Calculated properties

- PtCu2Au8 in C2/m, #12: r²SCAN perceptual lightness L* 81, CIELAB red-green coordinate a* 1, colour coordinate b* 6, chroma (C*_ab) 6
- MgAg6Sb in P4/mmm, #123: r²SCAN incompressibility 87 GPa
- YAg3Te3 in R-3: r2SCAN+rVV10 mean Bader atomic volume of silver 21.5 Å3, mean Bader atomic volume of yttrium 16.5 Å3, mean Bader atomic volume of tellurium 36.2 Å3
- Na2Co(AsO4)(CO3) in P21/m, #11: r2SCAN+U net magnetization 0.00 μB/atom
- BaCrSe3 in C2221, #20: r2SCAN+rVV10 V/N 24.8 Å³ per atom
- Ti2Zn2Al in Cmmm, #65: r²SCAN elastic tensor component C44 42.4 GPa, elastic tensor component C55 89.7 GPa, elastic tensor component C66 102 GPa
- MgRuSi4 in I4/mcm, #140: r²SCAN Ru 4d electron count per atom (filled states) 7.6, centroid of the occupied Ru 4d PDOS (E_F = 0) -3.83 eV, Si 3p electron count per atom (filled states) 2.8, centroid of the occupied Si 3p PDOS (E_F = 0) -4.33 eV
- Sr3Al2P4 in Pnnm, #58: r2SCAN+rVV10 electron effective mass m_e* along the c direction 0.14 mₑ, m_e*[010] 1.2 mₑ, electron mass parallel to the a-axis 1.5 mₑ